First-principles data

V3Sb2Se3 (P-62m), +1.2% uniaxial strain along [0001] by GGA-PBEsol → average strain perpendicular to the loading direction -0.263 %
Mn$_{2}$CuAuIn$_{8}$ (P422), -1% uniaxial strain along [110] by GGA-PBE → average strain perpendicular to the loading direction 0.309 %
LiAg$_{2}$ (P-62m), -3.6% uniaxial strain along [1-100] by GGA-PBE → average strain perpendicular to the loading direction 1.186 %
ordered Sn$_{0.0625}$Ge$_{0.0625}$Si$_{0.875}$ (P-42m), +4.5% uniaxial strain along [001] by r²SCAN → average strain perpendicular to the loading direction -1.113 %
MoPtS$_{4}$ (P-3m1), -1% uniaxial strain along [0001] by PBE+D3(BJ) → average strain perpendicular to the loading direction 0.097 %
ordered TlTa$_{0.5}$Nb$_{0.5}$O$_{3}$ (P4/mmm), +2% uniaxial strain along [110] by GGA-PBEsol → average strain perpendicular to the loading direction -0.573 %
ordered Ge$_{1.5}$Si$_{1.5}$N$_{4}$ (R3), -0.75% uniaxial strain along [0001] by GGA-PBE → average strain perpendicular to the loading direction 0.146 %
InGaN2 (P3m1), -1.5% uniaxial strain along [11-20] by GGA-PBEsol → average strain perpendicular to the loading direction 0.408 %
Zr$_{3}$CN (R-3), +1.6% uniaxial strain along [0001] by r²SCAN → average strain perpendicular to the loading direction -0.375 %
ordered BaZr$_{0.5}$Ti$_{0.5}$O$_{3}$ (P4/mmm), +1% uniaxial strain along [001] by r²SCAN → average strain perpendicular to the loading direction -0.227 %
YSc$_{2}$InN$_{4}$ (I-4m2), +0.8% uniaxial strain along [110] by GGA-PBEsol → average strain perpendicular to the loading direction -0.174 %
Pd5CdAs (P4/mmm), -1.5% uniaxial strain along [001] by GGA-PBE → average strain perpendicular to the loading direction 0.545 %
LuScO$_{3}$ (R3m), -1.5% uniaxial strain along [0001] by GGA-PBEsol → average strain perpendicular to the loading direction 0.429 %
ordered Mo$_{0.5}$W$_{0.5}$S$_{0.5}$Se$_{1.5}$ (P3m1), +3% uniaxial strain along [0001] by rev-vdW-DF2 → average strain perpendicular to the loading direction -0.111 %
TaSiC$_{2}$ (P6$_{3}$mc), -0.75% uniaxial strain along [1-100] by GGA-PBEsol → average strain perpendicular to the loading direction 0.173 %
Co$_{4}$Cu$_{3}$Al$_{7}$ (P3m1), -1.6% uniaxial strain along [11-20] by GGA-PBE → average strain perpendicular to the loading direction 0.494 %
La$_{4}$AgHgCu$_{2}$Sb$_{8}$ (I-42m), -2% uniaxial strain along [001] by GGA-PBE → average strain perpendicular to the loading direction 0.528 %
hexagonal LiO (P6$_{3}$/mmc), -0.5% uniaxial strain along [11-20] by GGA-PBEsol → average strain perpendicular to the loading direction 0.101 %
ordered Hg$_{0.5}$Zn$_{0.5}$S (P3m1), -1.6% uniaxial strain along [0001] by GGA-PBE → average strain perpendicular to the loading direction 0.509 %
rhombohedral BiFeO3 (R3c), -1% uniaxial strain along [11-20] by GGA-PBE (remark: not the ground state) → average strain perpendicular to the loading direction 0.357 %
ordered MgSn$_{0.5}$Si$_{0.5}$O$_{3}$ (R3), +3.6% uniaxial strain along [0001] by GGA-PBE → average strain perpendicular to the loading direction -0.459 %
Zn3InScO6 (R3m), +3% uniaxial strain along [11-20] by r²SCAN → average strain perpendicular to the loading direction -1.152 %
EuPbTe$_{2}$ (R-3m), +0.8% uniaxial strain along [0001] by GGA-PBE → average strain perpendicular to the loading direction -0.276 %
W$_{2}$MoCrN$_{4}$ (P-3m1), +1.5% uniaxial strain along [11-20] by GGA-PBEsol (remark: doubtful) → average strain perpendicular to the loading direction -0.340 %